Simulation summary

crystal & symmetry & system & theory & remark & result \\
\hline
Zn at the Ru(0001)/bilayer graphene coincidence interface & - & one solute per 0.82 nm² of interface, 13:16 surface-cell match, rotation angle 13.9°, graphene under -1% and -1% in-plane strain & r²SCAN+rVV10 & not checked against measurements; an idealized interface, with no sites tried inside the graphene & segregation energy at the preferred site with respect to the substitutional position in bulk Ru (negative = exothermic) -1.23 eV \\
amorphous gallium zinc oxide with an atomic Ga:Zn ratio of 2:1 & - & O atom (bonded to 2 Ga and 1 Zn; to 3 Ga and 1 Zn without the defect; 2.64 Å from the defect) at an O vacancy (charge +2; the missing O was bonded to 2 Ga and 2 Zn; nearest metals Ga at 2.2 Å, Zn at 2.4 Å, Ga at 2.4 Å, Zn at 2.7 Å and Zn at 2.8 Å) & r2SCAN & such values missed their lab check; a learned potential made the glass & ¹⁷O quadrupolar coupling constant C_Q 5.35 MHz; η_Q 0.52 \\
clean Cu2O(111) & - & S atom (bonded to H and C, and to Cu of the surface) of intact adsorbed EtSH, surface concentration Γ = 0.81 nm⁻² & PBEsol ΔSCF on r²SCAN+rVV10 geometries & its lab check passed, but had no case like this; another termination may be more stable; the surface is metastable, as it has a lower form; less sure, as electrons probably drifted into a level that the hole pulls down & S 2p3/2 binding energy (referenced to the vacuum level of the adsorbate-free surface, calibrated to one measured line) 169.35 eV \\
amorphous indium zinc oxide with an atomic In:Zn ratio of 1:1 & - & O atom (bonded to 3 In and 1 Zn; 2.58 Å from the defect) at an O vacancy with one H 2.2 Å away (charge -1; as H on metal; the missing O was bonded to 2 In and 1 Zn; the metals nearest to the vacant site are In at 1.6 Å, In at 1.8 Å, Zn at 2.3 Å, In at 3.2 Å and In at 3.3 Å) & r2SCAN & not checked against measurements; a learned potential made the glass; the structure isn't a minimum in HSE06; it may ionize in a larger cell; metals trap two of the electrons, and in HSE06 such forms are almost never as stable as charge +1; without the cell's charged background, about 0.2 eV higher per unit of positive charge; with the core hole its sign may differ & initial-state ΔBE(O 1s) vs. the O mean in the defect-free film -0.03 eV; change in the atom's initial-state O 1s binding energy on introducing the defect -0.03 eV \\
ferroelectric orthorhombic hafnium(IV) oxide & - & La-La pair (La_Hf–La_Hf), charge -1, spin 1/2, about C1 symmetry, nucleus: O with 2 Hf at 1.99 to 2.13 Å, 1 O at 2.25 Å and 1 La at 2.58 Å, 2.25 Å from the atom with the most spin & HSE06 & this charge is never the stable one; the defect's images may have set the spin's place; the electron may be partly the host's own & ¹⁷O A-tensor eigenvalue of smallest magnitude 18.4 MHz; intermediate-magnitude principal value of the ¹⁷O hyperfine tensor 20.0 MHz; oxygen-17 hyperfine interaction tensor eigenvalue farthest from zero -186 MHz; core-polarization contribution to the ¹⁷O isotropic hyperfine coupling constant 58.6 MHz \\
solid Zr(C6H10NO)2(NEt2)2 (C6H10NO has SMILES CN=C(C)C=C(C)[O-]) & - & molecular crystal, space group C2/c, 2 formula units per primitive cell & r²SCAN+rVV10//rev-vdW-DF2 & the same calculation in rev-vdW-DF2 missed its lab check on differences between like compounds; melting and decomposition are ignored & decadic logarithm of the saturation pressure p_sat in Pa at 25 °C -5.1; decadic logarithm of the saturation pressure p_sat in Pa at 100 °C -0.3; decadic logarithm of the saturation pressure p_sat in Pa at 150 °C 1.9; decadic logarithm of the saturation pressure p_sat in Pa at 200 °C 3.7; subl. temp. (VP = 1 mmHg) 429 K \\
unsupported (110) slab of rutile SnO2 (space group P42/mnm) containing 6 cation layers & - & 2×1 lateral cell (43 Å²), no adsorbates, 2 substitutional Al at Sn sites and 1 V_O, dopants in the subsurface cation layer & r²SCAN+rVV10 & not checked against measurements & dopant-induced mean bond-vector change of cation layer 1 (layers counted from the face near the dopants) 0.09 angstrom; dopant-induced mean bond-vector change of cation layer 2 (layers counted from the face near the dopants) 0.55 angstrom; dopant-induced mean bond-vector change of cation layer 3 (layers counted from the face near the dopants) 0.07 angstrom; dopant-induced mean bond-vector change of cation layer 4 (layers counted from the face near the dopants) 0.01 angstrom; dopant-induced mean bond-vector change of cation layer 5 (layers counted from the face near the dopants) 0.00 angstrom; dopant-induced mean bond-vector change of cation layer 6 (layers counted from the face near the dopants) 0.01 angstrom \\
rutile tin(IV) oxide & #136 & substitutional Au on the Sn site, spin state with total moment 1 μB for defect charge 0 and 2 μB for defect charge -1 & HISS & the spin is unsure; such values missed their lab check & ΔE_rel at q = 0, initial geometry q = -1 1.15 eV; Huang–Rhys factor S for relaxation in charge state 0 from the geometry of charge state -1 21; ħω_eff, charge state q = 0, along the 0/-1 configuration coordinate 51 meV; ΔE_rel at q = -1, initial geometry q = 0 1.28 eV; Huang–Rhys factor S for relaxation in charge state -1 from the geometry of charge state 0 24; ħω_eff, charge state q = -1, along the 0/-1 configuration coordinate 48 meV \\
cubic Y2O3 & Ia-3 & F on O's site next to Si on Y's site, charge +2, C1 symmetry, local vibrational mode: the 4th highest of 4 & r2SCAN & its lab check passed, but had no case like this & wave number within the harmonic approximation 730 cm⁻¹; ω_harm (defect ²⁸Si → ³⁰Si) 727 cm⁻¹ \\
Al8Mo3 & C2/m & interstitial O next to a vacancy of Al, vacancy on the 4i Al site whose nearest neighbor is Al at 2.68 Å, cell with β = 101° & r2SCAN & not checked against measurements & ΔE_f relative to the most stable O site (Al-rich limit set by E_f = 0 for a native defect) 3.08 eV; ΔE_f relative to the most stable O site (Mo-rich limit set by E_f = 0 for a native defect) 0.53 eV; formation energy relative to the most stable O site, at the midpoint of the chemical potential range 1.17 eV \\
a-In–Ga–Zn–O with cation ratio In:Ga:Zn = 1:4:1 & - & O atom (bonded to 1 In and 2 Ga at 1.84 to 2.15 Å), quenched sample no. 4, free of defects & LAK on r²SCAN geometries & such values missed their lab check; a learned potential made the glass & ¹⁷O quadrupolar coupling constant C_Q 5.39 MHz \\
bare (010) facet of β-phase Ga2O3 & - & band of the torsion of CH3 bonded to Si (mixed with the rock of CH3 bonded to Si; one mode per cell) at the reacting site after the step SiMe3(NMe2) → SiMe3* + NMe2*, 1.4 nm² per periodic cell & PBEsol & not checked against measurements; the product may have lower forms; less sure, as it couples to atoms that were held; rough, from few k-points & total in-plane IR intensity per cell (both components added) 9.6 km/mol \\
a-In–Ga–Zn–O with cation ratio In:Ga:Zn = 10:1:1 & - & Ga atom (bonded to 5 O; 3.78 Å from the defect) at an O vacancy holding one H (charge +1; as H on metal; the missing O was bonded to 4 In; nearest metals In at 2.0 Å, In at 2.5 Å, In at 2.6 Å, In at 3.4 Å and In at 4.2 Å) & r2SCAN & not checked against measurements; a learned potential made the glass; without the cell's charged background, about 0.2 eV higher per unit of positive charge; with the core hole its sign may differ & initial-state ΔBE(Ga 1s) vs. the Ga mean in the defect-free film -0.04 eV; change in the atom's initial-state Ga 1s binding energy on introducing the defect -0.08 eV \\
V_Ga near the HfO2/(0001)-oriented GaN interface & - & 1.6 Å into the GaN from interface 2, the N face, (000-1), of GaN against HfO2, at a site bonded to 4 N, Fermi level at the VBM of GaN, against α-Ga & HSE06 & one site in one model; the defect moves or rebonds away from this site; includes a wider rearrangement of the stack; not converged with the cell's size; a hybrid's energy for a metal is a doubtful reference; not checked against measurements & defect formation energy E_f for q = +4 -2.01 eV \\
AlN & F-43m & in tension along [111], other stresses relaxed & r2SCAN & - & volumetric strain at a tensile strain of 15% 13.1 %; volumetric strain at a tensile strain of 16.2% 14.4 %; volumetric strain at a tensile strain of 17.5% 15.8 % \\
zircon-type ZrSiO4 & - & substitutional La on the Zr site, charge 0, spin 1/2, about C1 symmetry, nucleus: O with 1 Si at 1.59 Å, 1 Zr at 2.13 Å and 1 La at 2.46 Å, 2.43 Å from the atom with the most spin & r²SCAN on HSE06 geometries & the defect's images may have set the spin's place; in a test radical the isotropic part was over 25% off the all-electron value & isotropic hyperfine parameter a for ¹⁷O -10.3 MHz; anisotropic part b of the ¹⁷O hyperfine interaction (A∥ = a_iso + 2b) -18.0 MHz \\
clean (100) face of germanium with p(2×2)-ordered buckled dimers & - & band of the symmetric Si-C stretch of CH3 bonded to Si (one mode per cell) at the reacting site after the step SiMe3(NMe2) → SiMe3* + NMe2*, 1.3 nm² per periodic cell & rev-vdW-DF2 & not checked against measurements; the product may have lower forms & infrared intensity per cell for polarization perpendicular to the surface 4.6 km/mol \\
cubic magnesium aluminium oxide(111) surface & #227 & spinel structure, 18.7 Å slab, relaxed in the 1×1 cell, a corrugated cut whose sides interlock by 0.65 Å, with Mg outermost on one side and O on the other, on the side cut with O outermost, for the O atom 2.40 Å below the outermost atom & r2SCAN & may depend on the slab's thickness & vertical shift from the bulk lattice site (positive towards the vacuum) -0.05 angstrom; displacement parallel to the surface from the ideal bulk site 0.03 angstrom; q_Bader -1.66 e; shortest O-Al interatomic distance 1.813 angstrom; on-site magnetic moment m 0.00 Bohr magnetons \\
third transition state of HF attack on the silicon nitride model cluster Si(NH2)2(OH)-NHSiH3 in aqueous solution (Si–N cleavage pathway) & - & no further explicit waters, etchant at 1 mol/L, associative path; at this point: Si-N breaks & ωB97M-V/SMD//B3LYP-D4 & - & Wiberg bond index of the Si–N bond to the leaving group 0.18; IAO charge on the central Si atom 1.81 e; IAO atomic charge on the departing N atom -0.98 e \\
cubic gallium monoarsenide & #216 & As vacancy at the As core of the Lomer edge dislocation, Burgers vector 1/2⟨110⟩, line along ⟨110⟩, glide plane (001), core structure: 5/7 ring, one defect per 16.0 Å of line & HSE06 on r²SCAN geometries & not checked against measurements; includes the potential of a charged line, which depends on the cell; the crystal between the cell's cores is strongly sheared & core-site defect level (+1/-1) above bulk E_v 0.53 eV \\
cubic ordered AlSb0.75As0.25 & #215 & interstitial Cr, ordered alloy & HSE06 & a lower state may be missing; spin-orbit coupling matters here, and is left out; less sure for a partly filled d or f shell; a charge may not be stable; this method missed its lab check & E(+2/+1) - E_VBM 0.09 eV; E_CBM - E(+2/+1) 1.33 eV \\
α-quartz SiO2(0001) with 9.7 geminal silanols per nm² after 6.3 OH per nm² were exchanged for F & - & one impact of a neutral 25 eV Ar atom, incident along the normal, aimed at a point 0.1 Å from the highest Si atom, on a line that passes 1.10 Å from F 0.1 Å above the top and 1.50 Å from O 0.4 Å below the top, slab at 0 K, at the moment of the greatest force on the projectile & PBEsol on r²SCAN geometries & not checked against measurements; one trajectory, not a mean & potential energy relative to the slab at rest and the projectile at infinity 8.45 eV \\
gas-phase insertion MoCp2Cl2 + SiH2 → Mo(SiH2Cl)Cp2Cl & - & - & PW6B95-D3(BJ)//ωB97X-D3(BJ) & the same calculation in ωB97M-V missed its lab check on transition metals' reaction enthalpies & H(products) − H(reactants) at 298 K -339.9 kJ/mol \\
beta-Si3N4 & P63/m & Al on Si's site next to Hf on Si's site, charge 0, spin 1/2, about Cs symmetry, nucleus: Si with 4 N at 1.69 to 1.77 Å, 3.39 Å from the atom with the most spin, mean of 2 alike & PBEsol on HSE06 geometries & the isotropic part lacks core polarization & ²⁹Si Fermi contact term 4.46 MHz; silicon-29 dipolar hyperfine coupling constant (A∥ − A_iso)/2 -0.38 MHz \\